Calculated properties

crystal & space group & functional & result \\
\hline
YMg2Pd9 & P4/mmm & r2SCAN & imaginary part of the dielectric constant due to interband transitions at 3 eV 12; imaginary part of the dielectric constant due to interband transitions at 5 eV 6.8 \\
Au3Zn2In2 & C2/m & r2SCAN & ε_1 at 633 nm -19; imaginary dielectric function ε_2(633 nm) 17 \\
Cs3Rb3VBr8 & R-3m & r2SCAN+U+rVV10 & n-type DOS effective mass 0.30 m_e; effective DOS N_c (T = 300 K) 4.1e+18 per cm³; splitting between the lowest CB and the next like-spin CB 0.47 eV; energy distance to the bottom of the conduction band of opposite spin 0.10 eV; hole effective mass 18 m_e; effective hole mass for density of states calculations 13 m_e \\
PrGa6 & P4/nbm & r2SCAN & mean ε2 over 800–2500 nm (interband only, no Drude term) 40 \\